DFT results

According to harmonic transition-state theory on r2SCAN+rVV10//rev-vdW-DF2, breakdown of CCHCCHCO already adsorbed on cobalt (0001) into CHCCHC* and CO* (remark: the same calculation in rev-vdW-DF2 missed its lab check on barriers; its magnetic state may differ from rev-vdW-DF2's) has a lg(k<sub>fwd</sub>/s⁻¹) at 200 °C of 6.6, a lg(k<sub>fwd</sub>/s⁻¹) at 300 °C of 7.9 and a lg(k<sub>fwd</sub>/s⁻¹) at 400 °C of 8.7.

According to harmonic transition-state theory on optB88-vdW//rev-vdW-DF2, the reaction Rh(Me-amd)* → Rh* + Me-amd* on Rh(111) (Me-amd: N,N'-dimethylacetamidinate) (remark: the same calculation in rev-vdW-DF2 missed its lab check on barriers; the saddle has no imaginary mode on a rigid slab) has a lg(k<sub>fwd</sub>/s⁻¹) at 200 °C of 11.9, a lg(k<sub>fwd</sub>/s⁻¹) at 300 °C of 12.1, a lg(k<sub>fwd</sub>/s⁻¹) at 400 °C of 12.2 and a base-10 logarithm of the per-site reverse rate constant in s⁻¹ at 300 °C and unit coverages of 11.7.

According to r2SCAN on HSE06 geometries, La on Al's site in α-Al2O3 (R-3c) (charge +2, spin 1, about C1 symmetry, nucleus: O with 3 Al at 1.88 to 2.00 Å and 1 O at 2.12 Å, with the most spin, mean of 2 alike) has an eQV_zz/h at the ¹⁷O nucleus of -7.55 MHz and a spin-up minus spin-down electron count in the atom's Voronoi cell of 0.479 electrons.

At the HSE06 (relaxed in HSE06) level, interstitial H in amorphous InGaZnO4 of low density (5.53 g/cm³) (168-atom sample no. 6, Fermi level at the conduction band minimum, against ½H2) (remark: a learned potential made the glass; not checked against measurements) shows a defect formation energy at the lowest-energy site, q = +1 of -0.80 eV and a ΔE<sub>f</sub>(q = -1) at the lowest-energy site, with q = -1 limited to the hydride of 0.51 eV.

According to ωB97M-V/SMD//B3LYP-D4 with 12 explicit outer waters and a learned potential's vibrations, the aqueous conversion of [In(H2O)6]³⁺ (octahedral, singlet) to [In(H2O)8]³⁺ (dodecahedral, singlet) (balanced with H2O(l)) (remark: not checked against measurements; unsure by about 10 kJ/mol) has a ΔG⦵ at 25 °C of 30.0 kJ/mol.

At the B2GP-PLYP-D3(BJ)//ωB97X-D3(BJ) level, the gas-phase dissociative ionization e⁻ + ZrCl2(OEt) → ZrCl2⁺ + OEt + 2 e⁻ (remark: not checked against measurements; a structure keeps a stray imaginary mode) shows a reaction threshold energy from thermochemistry at 0 K of 12.61 eV.

According to GGA-PBEsol, a rutile (100) TiO<sub>2</sub>/GeO<sub>2</sub> SL (fully relaxed P2/m cell, 5/1 cation-plane repeat, ideal rutile coordinate system) (remark: not checked against measurements) has a lattice parameter along the a axis of 4.573 angstrom, a lattice parameter b of 4.568 angstrom, a unit-cell dimension c of 2.926 angstrom, a V/Z of 30.56 Å3 and a largest departure of a unit-cell angle from 90° of 0.2 degrees.

According to HISS, a Ga dangling bond (backed by three N) near the interface of SiO2 on the polar faces of Al0.25Ga0.75N (0.5 Å into the Al0.25Ga0.75N from interface 1, the metal face, (0001), of Al0.25Ga0.75N against SiO2, Fermi level at the VBM of Al0.25Ga0.75N, against H2 molecules) (remark: one site in one model; not checked against measurements) has a formation energy in charge state +1, referenced to the H-passivated site of -2.44 eV, a formation energy in charge state 0, referenced to the H-passivated site of 1.18 eV and a formation energy in charge state -1, referenced to the H-passivated site of 5.44 eV.

According to RPBE on r2SCAN+rVV10 geometries, a single Ru adatom on free-standing pristine monolayer 1H-MoS<sub>2</sub> under 2% biaxial tensile strain (remark: not checked against measurements; assumes that the spin changes freely) has a permeation barrier across the sheet, referenced to the landing site of 2.48 eV.

According to r2SCAN meta-GGA, the coherent twin interface on the (111) plane in Pd (Fm-3m) (3% out-of-plane compression, with work against the resulting constant stress counted in the energy) (remark: not checked against measurements) has a fault energy per unit area of 99.5 mJ/m².

At the r2SCAN ΔSCF on HSE06 geometries level, a Si atom (bonded to 2 O at 1.61 to 1.82 Å and 2 N at 1.71 to 1.73 Å; 2.4 Å from the defect's centre; 1.6 Å into the amorphous SiO2 from the interface at the Si face (0001) of 4H-SiC) at an O vacancy (charge +2; 3.0 Å into the amorphous SiO2 from the interface at the Si face (0001) of 4H-SiC) in a stack of nitrided SiO2 on the polar faces of 4H-SiC (remark: atoms' shifts narrowly missed their lab check; one small model of the interface; the frozen core made Si's shifts 12% too large in test molecules) shows an E<sub>B</sub>(Si 2p, with defect) − E<sub>B</sub>(Si 2p, same atom without defect) of 1.93 eV.

At the r2SCAN+rVV10 level, the reaction N(surface) + 3/2 F2(g) → 3 F(surface) + 1/2 N2(g) on rearranged form of amorphous Si3N4 with F and NH, after replacing 2.6 N per nm² by 3 F each (1.16 nm^2 surface supercell) (remark: not checked against measurements; a rebuilt layer, which a real surface needn't reach; its edge-sharing tetrahedra may be unusually reactive; one patch of a glass that a learned potential made) shows an average reaction energy from zero to this coverage of -11.73 eV.

According to PBEsol on rescaled r2SCAN geometries, diffusion of interstitial O in Ni2 Si1 (Pnma) (remark: not checked against measurements) has an activation barrier for 3D migration neglecting zero-point vibrational energy of 1.25 eV and a migration energy E<sub>m</sub> for three-dimensional diffusion including r2SCAN ZPE of 1.26 eV.

At the r2SCAN with spin–orbit coupling + Boltzmann transport with a constant mean free path level, Ba1 Pd2 Sb2 (P4/nmm) (structure optimized with r2SCAN) (remark: not checked against measurements) shows a transverse ordinary magnetoresistance Δρ/ρ<sub>0</sub> (three-axis mean, B × mean free path = 100 T·nm) of 3.4 %, a transverse ordinary magnetoresistance Δρ/ρ<sub>0</sub> (three-axis mean, B × mean free path = 1000 T·nm) of 64 %, an orbital LMR at B × MFP = 100 T nm (mean of three axes) of 1.5 % and an orbital LMR at B × MFP = 1000 T nm (mean of three axes) of 17 %.

At the r2SCAN+rVV10 level, V(NMe2)4 adsorbed on α-cristobalite SiO2(101) with 4.9 single silanols per nm² (0.61 intact molecules per nm²) (remark: at best metastable, as a reacted form is lower in r2SCAN+rVV10) shows an adsorbate net charge from Bader analysis of 0.11 e, an adsorbate-induced shift of the vacuum level of -0.66 eV and an absolute Hirshfeld spin moment of the adsorbate of 1.05 Bohr magnetons.

According to r2SCAN+rVV10//rev-vdW-DF2, the reaction Ti(C6H6)* → Ti(cyclo[CCHCHCHCHCH])* + H* on Si-terminated C54-TiSi2(111) (remark: this method puts whole depositions too far uphill) has a ΔE of reaction with adsorbates at infinite separation of 0.53 eV.

According to HSE06 on r2SCAN geometries, an O atom (bonded to 3 In and 1 Zn; 3.47 Å from the defect) at interstitial H (charge +1; as a hydroxyl; nearest metals In at 2.6 Å, In at 2.8 Å, Ga at 2.8 Å, In at 2.9 Å and Ga at 3.1 Å) in amorphous In-Ga-Zn oxide (In:Ga:Zn = 2:1:1) (remark: such values missed their lab check; a learned potential made the glass) has an oxygen-17 quadrupolar coupling C_Q of 3.55 MHz.

At the transition-state theory on ωB97M(2)//PBE0-D3(BJ) level, the gas-phase reaction RuCp(allyl)(CO) + NH3 → Ru(allyl)(NH2)(CO) + CpH (remark: not checked against measurements; the saddle lies below the separated products; the barrier from the reactants' complex may be much higher) shows a decadic logarithm of the rate per molecule (s⁻¹) at T = 200 °C with 100 Pa of the co-reactant of -19.4, a decadic logarithm of the rate per molecule (s⁻¹) at T = 300 °C with 100 Pa of the co-reactant of -15.6 and a decadic logarithm of the rate per molecule (s⁻¹) at T = 400 °C with 100 Pa of the co-reactant of -12.9.

According to B3LYP-D4/C-PCM with no outer waters, the aqueous species In(C<sub>3</sub>H<sub>5</sub>O<sub>3</sub>)(H<sub>2</sub>O)<sub>4</sub>²⁺ (octahedral, singlet, ligand bound by 1 alcohol OH and 1 carboxyl O, protonated at coordinated alcohol O; ligand, in any protonation state: L-lactate) has an In–O_carboxyl bond distance of 2.118 angstrom, a bond length from In to the ligand's alcohol OH of 2.220 Å, a shortest In–O(aqua) bond length of 2.192 angstrom and a longest In–O(H2O) bond of 2.217 angstrom.

According to harmonic transition-state theory on r2SCAN+rVV10//rev-vdW-DF2, the decomposition of chemisorbed or physisorbed CH<sub>3</sub>NHCH<sub>2</sub>CH<sub>2</sub> to surface-bound CH<sub>3</sub>NHCH<sub>2</sub>CH and H on Ni/Si-terminated NiSi(111) (remark: the same calculation in rev-vdW-DF2 missed its lab check on barriers) has a lg(k<sub>fwd</sub>/s⁻¹) at 200 °C of -2.6, a lg(k<sub>fwd</sub>/s⁻¹) at 300 °C of 0.1, a lg(k<sub>fwd</sub>/s⁻¹) at 400 °C of 2.1 and a base-10 logarithm of the per-site reverse rate constant in s⁻¹ at 300 °C and unit coverages of -3.7.

At the r2SCAN + dilute-defect thermodynamics level, Lu1 Si1 (Cmcm) (off-stoichiometric, +0.2 at.% Si) (remark: this method missed its lab check on diffusion in compounds; a lower path may exist) shows an effective activation energy for diffusion along c via the Si antisite-vacancy pair at 300 °C (formation + migration) of 2.13 eV.

At the rev-vdW-DF2 level, Al(CH3)2ClF adsorbed on Al/Rh-terminated RhAl(110) shows a q<sub>ads</sub> (Bader) of -0.77 e, an adsorption-induced work function change at a coverage of one adsorbate per 1.01 nm² of -0.08 eV and a harmonic ν<sub>max</sub> of the adsorbate of 3012 cm⁻¹.

According to r2SCAN with semicore states, an O atom (bonded to 1 Ga and 2 Zn at 1.84 to 1.92 Å) in amorphous mixed oxide of indium, gallium and zinc in the atomic proportions 1:1:2 (defect-free quenched configuration #5) (remark: such values missed their lab check; a learned potential made the glass) has an oxygen-17 quadrupolar coupling C_Q of 5.44 MHz.

At the B3LYP-D4/C-PCM level, the first intermediate in the aqueous cleavage of the Ge-O bond of Ge(OH)3-OGe(OH)3 (a cluster model of GeO2) by NH2OH (by its O) (3 further explicit waters, etchant at 1 mol/L, associative path; at this point: adduct) shows a Ge(central)–O(leaving) bond length of 1.799 angstrom.